Calculated properties

With r²SCAN, we obtain for Cu2Zn7Se8 [Imm2] a mass density of 5.42 g/cc, a signed distance to the hull of all other phases (positive above) of 73 meV per atom and an atomization energy per atom of 2.91 eV per atom.